According to r²SCAN+rVV10, an Al3ZnCo2(110) slab (P4/mmm) (4.0 Å slab) has a surface energy of 1.80 J/m².

At the PET-OMat-S (machine-learned potential) level, a GaCsH4(100) slab (Pnma) (9.9 Å slab) (remark: doubtful: the cells may differ in a second way, such as a distortion that only some of them made, so their differences needn't come from the stated change) shows a surface energy of 0.10 J/m².

At the DFT-HSE06 level, the (100) surface of Sr3Al2Sn2 (Immm) (8.9 Å film) (remark: doubtful: it includes the strain energy of another functional's geometry) shows a surface energy of 0.87 J/m².

According to DFT-r2SCAN, a PdRh4(001) slab (Immm) (20.2 Å slab) has a surface energy of 2.64 J/m².

At the DFT (LDA) level, an AlGaSc4N2(11-20) slab (P-6m2) (6.4 Å slab) (remark: doubtful: it includes the strain energy of another functional's geometry) shows a surface energy of 1.69 J/m².

According to HSE12s, the (10-11) surface of Sc2Hf3N4 (P-3m1) (10.8 Å film) (remark: doubtful: it includes the strain energy of another functional's geometry) has a surface energy of 2.36 J/m².

At the rigid-ion Morse (force field) level, a ZnMgO2(100) slab (Pmma) (10.6 Å slab) shows a surface energy of 1.06 J/m².

At the PET-OMAD-S (machine-learned potential) level, the (11-20) surface of MgCdZnSe3 (P3m1) (6.2 Å film) shows a surface energy of 0.41 J/m².

According to DFT-PBEsol, a Cu4Au5Ge(101) slab (P4/mmm) (9.2 Å slab) has a surface energy of 1.30 J/m².

At the WC level, a CoTiGeSi(100) slab (Pmn2_1) (3.8 Å slab) (remark: doubtful: it includes the strain energy of another functional's geometry) shows a surface energy of 1.61 J/m².

According to PET-OMat-S (machine-learned potential), a Ni2PtCo(100) slab (I4/mmm) (7.2 Å slab) has a surface energy of 2.24 J/m².

According to DFT-HSE06, a GaCuMn(11-20) slab (P-6m2) (10.2 Å slab) (remark: doubtful: it includes the strain energy of another functional's geometry) has a surface energy of 1.13 J/m².

At the MACE-MPA-0 (machine-learned potential) level, an Os2Gd(10-10) slab (P6_3/mmc) (9.1 Å slab) shows a surface energy of 1.83 J/m².

At the DFT-PBEsol level, a RhNaRb2F6(110) slab (Fm-3m) (12.0 Å slab) shows a surface energy of 0.45 J/m².

According to DFT-r2SCAN, a Pt2RuSc3(110) slab (P4/mmm) (9.3 Å slab) has a surface energy of 1.67 J/m².

According to DFT-PBEsol, a Ti3Te4(110) slab (C2/m) (3.6 Å slab) has a surface energy of 0.78 J/m².

According to DFT-r2SCAN, the (010) surface of Sr2LuNbO6 (P21/c) (5.8 Å film) has a surface energy of 1.16 J/m².

According to DFT-r2SCAN, the (10-10) surface of Au5Al (P-62m) (12.9 Å film) (remark: doubtful: it includes the strain energy of another functional's geometry) has a surface energy of 0.96 J/m².

According to DFT-HSE06, a MgBa5(100) slab (C2/m) (6.8 Å slab) (remark: doubtful: it includes the strain energy of another functional's geometry) has a surface energy of 0.30 J/m².

According to r²SCAN+rVV10, an Al2Cu3NiHf2(11-20) slab (P3m1) (10.4 Å slab) (remark: doubtful: it includes the strain energy of another functional's geometry) has a surface energy of 2.35 J/m².

According to DFT-r2SCAN, the (101) surface of CsRu2As2 (I4/mmm) (11.6 Å film) has a surface energy of 1.09 J/m².

According to DFT-PBEsol, a PdCo2Fe2(101) slab (I4/mmm) (10.9 Å slab) has a surface energy of 2.49 J/m².

At the DFT (LDA) level, the (010) surface of Cr2B (Fddd) (5.5 Å film) (remark: doubtful: it includes the strain energy of another functional's geometry) shows a surface energy of 4.13 J/m².

At the DFT-HSE06 level, a WTi2(010) slab (P2_1/m) (6.7 Å slab) (remark: doubtful: it includes the strain energy of another functional's geometry) shows a surface energy of 2.38 J/m².

According to DFT-r2SCAN, a pyrite-type SiN2(001) slab (8.9 Å slab) has a surface energy of 2.51 J/m².

According to DFT-HSE06, the (001) surface of Rb2SrSnTe4 (I-42m) (8.0 Å film) has a surface energy of 0.41 J/m².

According to HISS, a CrCsSe2(11-20) slab (R-3m) (9.6 Å slab) (remark: doubtful: it includes the strain energy of another functional's geometry) has a surface energy of 0.39 J/m².

According to DFT-r2SCAN, a Ru2PuSi2(100) slab (I4/mmm) (4.1 Å slab) (remark: doubtful: it includes the strain energy of another functional's geometry) has a surface energy of 2.16 J/m².

According to PET-OMat-S (machine-learned potential), a PtRhGe(110) slab (F-43m) (4.1 Å slab) has a surface energy of 1.52 J/m².

At the MACE-MPA-0 (machine-learned potential) level, the (001) surface of Hf4NbN4 (I4/m) (9.1 Å film) shows a surface energy of 1.54 J/m².

At the DFT-PBEsol level, an Au2PdLa3Mg3(10-10) slab (P-62m) (6.7 Å slab) shows a surface energy of 1.09 J/m².

According to rSCAN, a Li2S(010) slab (Pnma) (7.5 Å slab) (remark: doubtful: it includes the strain energy of another functional's geometry) has a surface energy of 0.58 J/m².